Simulation summary

With r2SCAN, we obtain for Ag1 Al2 Sb1 Te2 [I-4m2] a r2SCAN electronic dielectric constant of 8.36.

Calculations on Mo1 S4 W1 [P-6m2] with r2SCAN yield a r2SCAN electronic dielectric constant of 11.40.

With r2SCAN, we obtain for MgWO4 (magnesium wolframate) [P-1] a r2SCAN electronic dielectric constant of 2.62.

With r2SCAN, we obtain for NbON (niobium(V) oxynitride) [Pca21] a r2SCAN electronic dielectric constant of 9.62.

With r2SCAN, we obtain for Be3 S2 Te1 [Cmc21] a r2SCAN electronic dielectric constant of 5.84.

With r2SCAN, we obtain for 2H-tungsten(IV) telluride a r2SCAN electronic dielectric constant of 14.43.

Calculations on Nb9 O40 Sc10 Ta1 [C2] with r2SCAN yield a r2SCAN electronic dielectric constant of 5.17.

With r2SCAN, we obtain for ZnGaRhO4 [Imma] a r2SCAN electronic dielectric constant of 5.12.

With r2SCAN, we obtain for TlBiTiSnO6 [R3m] a r2SCAN electronic dielectric constant of 5.42.

Calculations on SrIn2P2 [P63/mmc] with r2SCAN yield a r2SCAN electronic dielectric constant of 9.95.

Calculations on AgVO3 (silver vanadium trioxide) [Fmmm] with r2SCAN yield a r2SCAN electronic dielectric constant of 4.76.

Calculations on P2 Sn1 Te1 Zn2 [I-4m2] with r2SCAN yield a r2SCAN electronic dielectric constant of 10.18.